First-principles data

rhombohedral RuAl (ruthenium aluminide) (space group #166)
functional: MS2
DOS within ~0.4 eV of EF: 0.712 states/eV per atom